First-principles data

rVV10 predicts that LaCuAlSi2 (space group I4mm) (on the lattice of LaPtAlSi2) has a theoretical electronic band gap of 0.00 eV.

r2SCAN predicts that monoclinic ordered AlSb0.6As0.4 (space group Cm) has a theoretical electronic band gap of 1.40 eV.